Computed values

[r2SCAN shifted to the HSE06 gap] Bi4Cu4S9 (space group Pnma): refractive index at 589 nm for light polarized along a = 4.32, refractive index along the b axis at 589 nm = 4.61, n (E ∥ c, λ = 589 nm) = 4.65
[r2SCAN shifted to the HSE06 gap] N4P2Th (space group #5): index of refraction at 589 nm along a principal axis tilted 52° from a = 2.47, refractive index along the b axis at 589 nm = 2.56, index of refraction at 589 nm for light polarized 21° from the c-axis = 2.63
[r2SCAN+rVV10 shifted to the HSE06 gap] Cu2Mo(NH3)4(CN)8 (space group #43): refractive index at 589 nm for light polarized along a = 1.76, refractive index along the b axis at 589 nm = 1.75, n (E ∥ c, λ = 589 nm) = 1.80
[r2SCAN shifted to the HSE06 gap] BiFrO3 (space group #148): ordinary refractive index at 589 nm = 2.13, n (E ∥ c, λ = 589 nm) = 2.05
[r2SCAN+rVV10 shifted to the HSE06 gap] C7H11N3O (space group #11): refractive index along the b axis at 589 nm = 1.51, refractive index at 589 nm normal to the bc plane = 1.65, n (E ∥ c, λ = 589 nm) = 1.82
[r2SCAN+U shifted to the HSE06 gap] 4H-BaMnO3 (space group P63/mmc): ordinary refractive index at 589 nm = 2.40, n (E ∥ c, λ = 589 nm) = 2.56
[r2SCAN+rVV10 shifted to the HSE06 gap] β-HgO2: refractive index at 589 nm for light polarized along a = 2.76, refractive index along the b axis at 589 nm = 2.26, n (E ∥ c, λ = 589 nm) = 2.15
[r2SCAN shifted to the HSE06 gap] CuF8H2Sr (space group #2): n (λ = 589 nm, E at 18° to b) = 1.72, index of refraction at 589 nm for light polarized 18° from the c-axis = 1.82, index of refraction at 589 nm along a principal axis tilted 25° from a = 1.89
[r2SCAN+rVV10 shifted to the HSE06 gap] BaIn2P2 (space group #166): ordinary refractive index at 589 nm = 3.85, n (E ∥ c, λ = 589 nm) = 4.35
[r2SCAN+rVV10 shifted to the HSE06 gap] GdI2O2Pm (space group #99): ordinary refractive index at 589 nm = 2.21, n (E ∥ c, λ = 589 nm) = 2.10
[r2SCAN+rVV10 shifted to the HSE06 gap] C14H10ClN3S2 (space group #4): refractive index along the b axis at 589 nm = 1.83, index of refraction at 589 nm along a principal axis tilted 25° from a = 1.93, index of refraction at 589 nm for light polarized 31° from the c-axis = 2.04
[r2SCAN shifted to the HSE06 gap] F3MoO3Tl3 (space group #146): ordinary refractive index at 589 nm = 2.20, n (E ∥ c, λ = 589 nm) = 2.05